Calculated properties

- MgLa3O (magnesium lanthanum oxide) (Pmmm): DFT (PBEsol) lowest Γ-point phonon frequency excluding acoustic modes (imaginary reported as negative) 70.42 cm-1
- Sr3Zn4Si2 (C2/m): OFR2 electronic DOS in a window of about ±0.2 eV centered on the Fermi energy 0.470 states/eV per atom
- Pd-Co-Al compound Pd6CoAl2 (Fmmm): SevenNet-0 (machine-learned potential) (remark: doubtful: it relaxed to a cell whose proportions differ from the given one's by over 8%) arithmetic mean of the Voigt and Reuss shear moduli 30.92 GPa, polycrystalline Young's modulus (Hill) 86.64 GPa, Poisson's ratio (Voigt–Reuss–Hill average) 0.401, longitudinal wave speed c_L in a polycrystal 4.424 km s⁻¹, polycrystalline transverse sound velocity 1.800 km s⁻¹, Debye temperature from elastic wave velocities 248.7 K
- NbNi6Si (niobium nickel silicide) (P4/mmm): PET-OMat-S (machine-learned potential) lowest Γ-point phonon frequency excluding acoustic modes (imaginary reported as negative) 145.8 cm-1
- Fe-Zn compound Fe3Zn (I4/mmm): vdW-DF-cx magnetic moment 1.73 μB per atom
- LiF2H (R-3m): DFT (PBEsol) hole effective mass (harmonic mean over directions) 4.013 m_0
- Rh-Cu-Al compound Rh2CuAl3 (P4/mmm): DFT (PBEsol) electronic DOS in a window of about ±0.2 eV centered on the Fermi energy 0.239 states/eV per atom, arithmetic mean of the Voigt and Reuss shear moduli 91.97 GPa, polycrystalline Young's modulus (Hill) 235.8 GPa, single-crystal elastic constant C11 286.7 GPa, single-crystal elastic constant C12 130.4 GPa, single-crystal elastic constant C13 136.6 GPa
- W-Fe-Ir compound WFe6Ir (P4/mmm): WC magnetic moment 1.62 μB per atom